Simulation summary

Calculations on the etch step SOCl2(g) → Cl (on 2 In) + SOCl (on 1 In and 1 O), with the surface's In-O parted (SOCl2 breaking its S-Cl bond) on clean bixbyite-type In2O3(111) (A_cell = 1.78 nm²) with transition-state theory on HSE06-D3(BJ)//r²SCAN+rVV10 (remark: not checked against measurements) yield a decadic logarithm of the barrier-crossing rate constant in s⁻¹ from the adsorbed state at 25 °C of 7.7, a decadic logarithm of the barrier-crossing rate constant in s⁻¹ from the adsorbed state at 250 °C of 9.9 and a decadic logarithm of the barrier-crossing rate constant in s⁻¹ from the adsorbed state at 600 °C of 11.0.
With PBEsol on HSE06 geometries, we obtain for the Ir_Sn defect in rutile SnO2 (P4_2/mnm) (charge +2, spin 1/2, about D2h symmetry, nucleus: Sn with 6 O at 2.04 to 2.16 Å, 3.75 Å from the atom with the most spin, mean of 4 alike) (remark: the isotropic part lacks core polarization) an isotropic component of the tin-119 hyperfine tensor of 14.6 MHz and an axial component b of the tin-119 hyperfine tensor (A∥ = A_iso + 2b) of 0.40 MHz.
With rev-vdW-DF2, we obtain for BH3 adsorbed on Mo(321) with a precoverage of 3.0 (CH3)3CN nm⁻² (slab cell with a surface area of 1.67 nm²) (remark: the layer rearranges into a lower form than its reference; the search may have missed a lower arrangement of the layer) a closest B(ads)–Mo(surf) contact of 2.35 Å, a closest H(ads)–Mo(surf) contact of 1.89 Å and a length of the longest B-H bond within the adsorbed species of 1.43 Å.
Calculations on the SrRuO3(001)/wz-GaN(0001)/SrRuO3(001) heterostructure in short circuit with RuO2 electrode termination at both interfaces (8 cation planes thick, cubic perovskite SrRuO3 strained to fit the film, single domain, at the interface that the polarization points away from) with r²SCAN+rVV10 (remark: not checked against measurements; an electrode reconstructed; an interface reacted) yield an interfacial N–Ru contact density (N in the film, Ru in the electrode) of 7.6 per nm², a shortest contact distance between film N and electrode Ru atoms of 1.79 Å, an average N–Ru contact length (N in the film, Ru in the electrode) of 2.06 Å, an interfacial Ga–O contact density (Ga in the film, O in the electrode) of 3.8 per nm², a shortest contact distance between film Ga and electrode O atoms of 1.86 Å and an average Ga–O contact length (Ga in the film, O in the electrode) of 1.88 Å.
Calculations on the Si vacancy (V_Si) near the SiO2/4H-SiC(1-100) interface (3.8 Å inside the 4H-SiC as measured from interface 2, site with 4 bonds to C) with DFT-HSE06 (remark: one site in one model; the defect moves or rebonds away from this site; this method missed its lab check) yield a defect level (+2/+1) above EV of 4H-SiC of 1.21 eV, an EC − ε(+2/+1) of 4H-SiC of 1.93 eV, a Fermi level above the amorphous SiO2 VBM at which charge states +2 and +1 have equal formation energy of 3.70 eV, a thermodynamic transition level (+2/+1), energy below the conduction band minimum of amorphous SiO2 of 3.77 eV, a defect level (+1/0) above EV of 4H-SiC of 1.89 eV and an EC − ε(+1/0) of 4H-SiC of 1.24 eV.
With r²SCAN+rVV10, we obtain for m-ZrO2 (space group P21/c) with substitutional Al at 6.25% of cation sites and H at 3.12% of anion sites (relaxed lattice parameters and positions (zero stress), one Zr30Al2O62H2 SQS, no configurational averaging) an average effective coordination number of Al of 5.3, an average bond length of Al of 1.935 Å, an average effective coordination number of Zr of 6.7, an average bond length of Zr of 2.134 Å, an average effective coordination number of O of 3.4 and an average bond length of O of 2.123 Å.
Calculations on Ge on Al's site next to interstitial N in wurtzite AlN (P63mc) (charge +1, spin 1/2, about Cs symmetry, nucleus: Ge with 4 N at 1.83 to 1.86 Å, part of the defect, 1.83 Å from the atom with the most spin) with DD-PBE0 on HSE06 geometries (remark: the isotropic part lacks core polarization) yield an a_iso(⁷³Ge) of 12.8 MHz and a ⁷³Ge axial hyperfine parameter b (defined by A∥ = a + 2b) of 0.48 MHz.
Calculations on aqueous-phase scission of the silicon–germanium bond in SiF3-Ge(GeH3)3 (a molecular model for SiGe) by the OH⁻ ion (3 added explicit waters, c(etchant) = 1 mol/L, along the associative path) with r²SCAN-D4/SMD//B3LYP-D4 (remark: this method missed its lab check; no saddle was found, so a constrained structure stands in for it) yield a ΔG_TS1 referenced to the separate reactants (Si–O bond making and H transfer, T = 25 °C) of 36.0 kJ/mol.
With HISS, we obtain for an O vacancy near the interface of amorphous HfO2 on monolayer WS2 (6.1 Å into the amorphous HfO2 from interface 1, total charge 0, reaction: the O vacancy + H2 → 2 H on its cations) (remark: one path at one site in one model; the H2 is bound to the site; not checked against measurements) a barrier for the forward reaction of 0.16 eV, an energy of the transition state relative to the final state of 1.90 eV and an energy of reaction (final minus initial state) of -1.74 eV.
With DFT-HSE06, we obtain for the Pt_Al defect in α-Al2O3 (R-3c) (total magnetic moment 2 μB for q = -1 and 1 μB for q = -2) (remark: one charge is never the lowest (negative U)) a configuration coordinate displacement ΔQ for the -1/-2 transition of 8.57 amu^½ Å and a largest atomic displacement between the -1 and -2 charge states of 0.58 Å.
With RPBE//rev-vdW-DF2, we obtain for AlH3(N(CH3)3) adsorbed on Al/Ni-terminated NiAl(110) precovered with 1.2 iPr-dad per nm² (1.64 nm² cell, iPr-dad: 1,4-diisopropyl-1,4-diazabutadiene) (remark: the same calculation in rev-vdW-DF2 missed its lab check on clean surfaces) an E_ads (negative if bound) of -0.12 eV.
With optB88-vdW//rev-vdW-DF2, we obtain for adsorbed Si3H8 on the mixed Ru/Si-terminated (110) surface of CsCl-type RuSi with a precoverage of 14.4 Si atoms per nm² (slab cell with a surface area of 0.97 nm²) (remark: the same calculation in rev-vdW-DF2 missed its lab check on clean surfaces; an adsorbate has partly split; it may split as it lands; the clean surface was searched harder than the layer; it binds differently on the clean surface) a change in adsorbate binding energy from the clean surface (positive = weakened, negative = strengthened) of 2.84 eV.
Calculations on an In atom (bonded to 6 O at 2.06 to 2.54 Å) in amorphous mixed oxide of indium, gallium and zinc in the atomic proportions 4:1:1 (no defects, quench #5) with LAK on r²SCAN geometries (remark: such values missed their lab check, which had only other elements; a learned potential made the glass) yield a ¹¹⁵In quadrupolar coupling constant C_Q of -183 MHz.
With PBEsol on rescaled r²SCAN geometries, we obtain for an isolated 1.16 nm thick (111) slab of TiAl (P4/mmm) (5 atomic layers thick, indices refer to the four-atom unit cell) (remark: not checked against measurements) an energy ΔE above the bulk crystalline phase (T = 0 K) of 0.325 eV/atom and an excess energy normalized by the nominal surface area at 0 K of 1.90 J m⁻².
Calculations on an O atom (bonded to 3 Ga; 2.11 Å from the defect) at an O vacancy holding two H (charge +2; as one H on metal and a hydroxyl; the missing O was bonded to 2 Ga and 1 Zn; nearest metals Ga at 1.8 Å, Ga at 1.9 Å, Zn at 2.6 Å, Ga at 2.9 Å and Ga at 3.7 Å) in amorphous In-Ga-Zn oxide (In:Ga:Zn = 1:4:1) with DFT-r2SCAN (remark: not checked against measurements; a learned potential made the glass; without the cell's charged background, about 0.2 eV higher per unit of positive charge; with the core hole its sign may differ) yield an initial-state contribution to the O 1s binding energy shift from the average over O atoms in the defect-free film of 0.04 eV and an initial-state chemical shift of the O 1s XPS binding energy from the same atom's defect-free value of 0.28 eV.
With HSE06 on r²SCAN geometries, we obtain for an O atom (of a hydroxyl; neighbours Ga at 1.88 Å (which has 4 O), Zn at 1.94 Å (4 O); H at 0.981 Å; 0.98 Å from the defect) at interstitial H (charge +1; as a hydroxyl; nearest metals Zn at 2.3 Å, Zn at 2.3 Å, Ga at 2.4 Å, Zn at 2.5 Å and Ga at 3.0 Å) in a-Ga-Zn-O (cation ratio Ga:Zn = 1:1) (remark: such values missed their lab check; a learned potential made the glass) a ¹⁷O quadrupolar coupling constant C_Q of 6.58 MHz and an electric field gradient asymmetry parameter of 0.73.
With harmonic transition-state theory on r²SCAN+rVV10//rev-vdW-DF2, we obtain for the formation of SiH3* and Cl* from SiH3Cl* on the Ni/Si-terminated NiSi(111) slab with PF3 preadsorbed at a surface density of 2.6 nm⁻² (slab cell with a surface area of 1.16 nm²) (remark: the same calculation in rev-vdW-DF2 missed its lab check on clean surfaces' barriers; an adsorbed state may be short-lived) a log10(kf/s⁻¹) at 200 °C of 5.6, a log10(kf/s⁻¹) at 300 °C of 6.7 and a log10(kf/s⁻¹) at 400 °C of 7.5.
With DFT-r2SCAN, we obtain for Cu6Sn5 (C2/c) (η′-phase structure, axes b < c < a, β = 98°, in shear on (100) along [010], other stresses relaxed) a strain energy at 19% shear strain of 75.2 meV atom⁻¹, a strain energy at 21% shear strain of 89.1 meV atom⁻¹ and a strain energy at 24.5% shear strain of 112.8 meV atom⁻¹.
Calculations on the reaction Al(CH3)3* → Al(CH3)2* + CH3* on Al-terminated Al3Ta(110) precovered with 3.6 N(CH3)2 per nm² (slab cell with a surface area of 1.4 nm²) with rev-vdW-DF2 (remark: this method missed its lab check on clean surfaces' barriers; the saddle has no imaginary mode on a rigid slab; the layer rearranges into a higher form than its reference, and a lower one may exist; the barrier may be too low, as DFT didn't follow the whole path; the saddle is mainly another motion than the bond's breaking) yield an ETS relative to the gas-phase reactant of 0.32 eV.
Calculations on a bilayer of PtSSe (Se-Pt-S from the bottom) on H-MoTe2 in AbA CbA stacking (stacking listed bottom to top, anions in uppercase, layers strained to a common in-plane lattice constant) with optB86b-vdW (remark: not checked against measurements) yield a valence-band maximum (VBM) vs. vacuum above the slab of -5.983 eV and an E_CBM − E_vac (top side) of -5.005 eV.
With TASK on r²SCAN geometries, we obtain for GaSb (F-43m) with Si on 3.12% of the Ga sites (5.5×10²⁰ cm⁻³) (periodic array of neutral dopants, at the undoped r2SCAN+rVV10 lattice, no spin-orbit coupling) (remark: not checked against measurements; the sampled k-points may miss some valleys) an EF − EC (undoped host with the same number of electrons in jellium) of 0.540 eV.
Calculations on a C atom (bonded to 2 C and F; one of 2 alike) of intact adsorbed hexafluorobutadiene on fluorinated monoclinic HfO2(-111), with 18.3 F per nm² (coverage 0.76 per nm²) with r²SCAN ΔSCF on r²SCAN+rVV10 geometries (remark: its lab check passed, but had no case like this; the surface is metastable, as it has a lower form) yield an EB(C 1s) (adsorbate-free surface E_vac = 0, calibrated to one experimental line) of 293.61 eV.
Calculations on N_O point defect close to the interface of amorphous Al2O3 on amorphous InGa3Zn2O8 (0.7 Å into the amorphous Al2O3 from interface 1, at a site bonded to 3 Al, Fermi level at the VBM of amorphous InGa3Zn2O8, against N2 molecules and O2 molecules) with DFT-HSE06 (remark: one site in one model; includes a wider rearrangement of the stack; not converged with the cell's size; an unsure charge correction; not checked against measurements) yield a formation energy, charge state +5 of -2.58 eV and a formation energy, charge state +4 of -1.15 eV.
With LC-ωPBE-D3(BJ)/SMD//B3LYP-D4, we obtain for aqueous-phase scission of the silicon–germanium bond in SiH(OH)2-GeH3 (a molecular model for SiGe) by the NH2O⁻ ion (3 added explicit waters, c(etchant) = 1 mol/L, along the associative path) (remark: this method missed its lab check; ωB97M-V's barriers for Ge and SiGe are far above those from measured etch rates) a Δ‡G at 25 °C (greatest increase from the reactants or any preceding local minimum) of 45.5 kJ/mol and a log10 of the reaction rate per bond in 1/s from the Eyring equation at 25 °C with 1 M etchant of 4.8.
With PBEsol on HSE06 geometries, we obtain for N_O–Hf_Y in cubic Y2O3 (charge +1, spin 1/2, on the Y site with 6 O at a mean 2.28 Å, about C1 symmetry, nucleus: N with 1 Hf at 2.14 Å and 3 Y at 2.40 to 2.50 Å, part of the defect and with the most spin) an isotropic ¹⁴N hfcc of 15.0 MHz, a nitrogen-14 anisotropic hyperfine parameter (A∥ − a)/2 of 32.1 MHz, a CQ(¹⁴N) of 5.52 MHz and a Voronoi atomic spin population ρ of 0.765 electrons.
Calculations on V_Ga–S_N in GaN (charge 0, spin 1, about C1 symmetry, nucleus: Ga with 4 N at 1.92 to 1.95 Å, 1.93 Å from the atom with the most spin) with DFT-HSE06 (remark: the isotropic part lacks core polarization) yield a ⁶⁹Ga A-tensor eigenvalue of least magnitude of -49.9 MHz, an intermediate-magnitude principal value of the ⁶⁹Ga hyperfine tensor of -51.0 MHz and a largest-magnitude principal value of the ⁶⁹Ga hyperfine tensor of -51.8 MHz.
With PBE0-D3(BJ)//ωB97X-D3(BJ), we obtain for gaseous Cr(CO)4(NH3) (name: amminetetracarbonylchromium) (remark: not checked against measurements) an EA (vertical) of 0.97 eV, an EA_adiab of 1.21 eV and an anion vertical electron detachment energy (VEDE) of 1.54 eV.
With RPBE on rescaled r²SCAN geometries, we obtain for a suspended 0.97 nm diameter [2-1-10]-oriented nanowire of Re (P6_3/mmc) (temperature 300 K, axial current flow, 14 atoms in the 1D unit cell) (remark: not checked against measurements) a ballistic conductance Gb of 13.1 G₀, a specific ballistic conductance Gb/A of 1.34 ×10¹⁵ S/m², a specific ballistic conductance (G/A) divided by its bulk value of 1.21 and a fraction of bulk conductivity at the same constant scattering time of 1.12.
Calculations on Re adatom on free-standing h-BN monolayer with one 90°-rotated bond (Stone-Wales defect) with rev-vdW-DF2 on r²SCAN+rVV10 geometries (remark: the same calculation in r2SCAN+rVV10 missed its lab check) yield a saddle-point energy for permeation relative to the free atom of -0.04 eV and a transition-state energy of through-layer migration, adatom on the pristine layer as reference of 0.15 eV.
Calculations on oxygen interstitial near the interface between monoclinic HfO2(001) and amorphous SiO2 (5.2 Å from interface 2 on the a-SiO2 side, q = +1: 1 O + 2 Si neighbours, q = -2: 2 Si neighbours) with DFT-HSE06 (remark: one site in one model; the defect moves or rebonds away from this site; not converged with the cell's size; this method missed its lab check) yield an effective U for charge state -1 of -1.09 eV.
With HSE06 ΔSCF on r²SCAN+rVV10 geometries, we obtain for a C atom (bonded to H and 2 O) of intact adsorbed HCOOH on chlorinated rutile TiO2(110), with 2.6 terminal Cl and 2.6 bridging Cl per nm² (adsorbate coverage of 0.87 per nm²) (remark: not checked against measurements; less sure, as electrons probably drifted into a level that the hole pulls down) a ΔEb(C 1s) relative to the C site with bonds to H and 2 O in an isolated HCOOH molecule of -0.06 eV.
With collision-limit rate theory on ωB97M-V//ωB97X-D3(BJ), we obtain for the gas-phase insertion ScCp2Cl + SiF2 → Sc(SiClF2)Cp2 (remark: this method missed its lab check on rates; no saddle was found, and the real rate may be far lower; may be far slower at low pressure; the bond is only partly broken in the product) an upper-bound log₁₀[k∞(100 °C)/(cm³ molec⁻¹ s⁻¹)] of -9.5, an upper-bound log₁₀[k∞(200 °C)/(cm³ molec⁻¹ s⁻¹)] of -9.5, an upper-bound log₁₀[k∞(300 °C)/(cm³ molec⁻¹ s⁻¹)] of -9.4 and an upper-bound log₁₀[k∞(400 °C)/(cm³ molec⁻¹ s⁻¹)] of -9.5.